First-principles data

Calculations on GaYBi2 (space group P3m1, trigonal) with RPBE (remark: doubtful) yield a N(E) within ~0.2 eV of E_F of 0.068 states/eV per atom.
Calculations on CuAl3 (space group Pm-3m, cubic) with revPBE yield a N(E) within ~0.2 eV of E_F of 0.359 states/eV per atom and an average Fermi velocity of 12.09 10⁵ m/s.
Calculations on WVS2Se2 (space group P-6m2) with PBEsol yield a N(E) within ~0.2 eV of E_F of 0.448 states/eV per atom, a spin polarization P close to the Fermi level of -38.78 % and a maximum spin magnetic moment on a single atom of 0.621 μB.
With PBE, we obtain for InVCSn (space group P3m1, trigonal) (at 0.5 GPa) a N(E) within ~0.2 eV of E_F of 0.676 states/eV per atom, an average Fermi velocity of 2.804 10⁵ m/s, a spin polarization P close to the Fermi level of 38.50 % and a maximum spin magnetic moment on a single atom of 0.588 μB.